DFT results

wurtzite gallium nitride, V_Ga–B_Ga center, charge -2, spin 1/2, about C1 symmetry, nucleus: Ga with 4 N at 1.92 to 2.00 Å, 3.26 Å from the atom with the most spin by DD-PBE0 on HSE06 geometries => quadrupole coupling eQVzz/h of ⁶⁹Ga -7.41 MHz, net spin on the atom (in its Voronoi cell) -0.002 electrons